Calculated properties

We ran HSE06 hybrid DFT on a neutral Zn-on-Hg antisite (site 1 of 2) in HgZn2S3 (R3) (24-atom cell, from the pure elements) (remark: doubtful: it includes the strain energy of another functional's geometry) and found that its defect formation energy is -1.60 eV.
When a neutral silicon vacancy defect (site 4 of 4) in monoclinic Ti4RuNi3Si4 (Pm, No. 6) (24-atom supercell, referenced to the pure elements) is calculated with DFT (PBEsol), the defect formation energy is 3.87 eV.
When a neutral carbon vacancy defect in rhombohedral Ta2PdC (R-3m, No. 166) (28-atom supercell, referenced to the pure elements) is calculated with DFT (PBEsol), the defect formation energy is 2.38 eV.
When neutral antisite calcium on the yttrium sublattice (site 1 of 2) in monoclinic Ca2Y3S6 (C2/m, No. 12) (33-atom supercell, referenced to the pure elements) is calculated with DFT (PBEsol), the defect formation energy is 0.12 eV.
We ran DFT (PBEsol) on a neutral yttrium vacancy defect (next to 1 As, 2 P and 3 Se) in monoclinic Y4AsPSe2 (P2/m, No. 10) (32-atom supercell, referenced to the pure elements) and found that its defect formation energy is 3.21 eV.
When a neutral La interstitial in SrLa2AlO (P4/mmm) (30-atom cell, from the pure elements) is calculated with r2SCAN+SOC (remark: doubtful: it includes the strain energy of another functional's geometry), the defect formation energy is 2.94 eV.
When a neutral germanium interstitial in monoclinic GeSi7 (P2/c, No. 13) (32-atom simulation cell, Si-rich chemical potentials) is calculated with DFT-LDA (remark: doubtful: it includes the strain energy of another functional's geometry), the defect formation energy is 3.17 eV.
We ran HSE06 hybrid DFT on a neutral arsenic vacancy defect (site 1 of 2) in monoclinic LiAs (lithium monoarsenide) (P21/c, No. 14) (32-atom simulation cell, Li-rich chemical potentials) (remark: doubtful: it includes the strain energy of another functional's geometry) and found that its defect formation energy is 0.21 eV.
We ran vdW-DF-cx on a neutral lanthanum vacancy defect in hexagonal La2AgSi3 (P-6m2, No. 187) (24-atom supercell, referenced to the pure elements) (remark: doubtful: it includes the strain energy of another functional's geometry) and found that its defect formation energy is 4.93 eV.
We ran DFT (PBEsol) on a neutral cobalt vacancy defect (next to 4 Co and 8 Mn) in tetragonal Mn3Co4Pt (P4mm, No. 99) (32-atom supercell, referenced to the pure elements) (remark: doubtful) and found that its defect formation energy is 2.45 eV.
When a neutral tin vacancy defect in orthorhombic Mg2SnSiN4 (P2221, No. 17) (32-atom supercell, referenced to the pure elements) is calculated with DFT (PBEsol), the defect formation energy is 8.03 eV.
When a neutral Co vacancy (site 2 of 2) in NbCo3Ni3Al (Amm2) (32-atom cell, from the pure elements) is calculated with MACE-MPA-0 (machine-learned potential), the defect formation energy is 1.39 eV.
We ran r2SCAN meta-GGA on a neutral Ga-on-Pd antisite in BaPdGa6 (P4/mmm) (32-atom cell, from the pure elements) and found that its defect formation energy is 1.23 eV.
We ran r2SCAN meta-GGA on a neutral gold vacancy defect (site 2 of 4) in trigonal AuAgIn (P3m1, No. 156) (48-atom supercell, referenced to the pure elements) and found that its defect formation energy is 0.47 eV.
When a neutral Mg vacancy (next to 8 Mg and 4 Sc) in Mg5Sc4 (I4/mmm) (27-atom cell, Sc-rich) is calculated with PET-OMat-S (machine-learned potential), the defect formation energy is 1.00 eV.
When neutral antisite yttrium on the strontium sublattice in tetragonal SrMg2Y (P4/mmm, No. 123) (32-atom supercell, referenced to the pure elements) is calculated with r2SCAN+SOC (remark: doubtful: it includes the strain energy of another functional's geometry), the defect formation energy is 0.12 eV.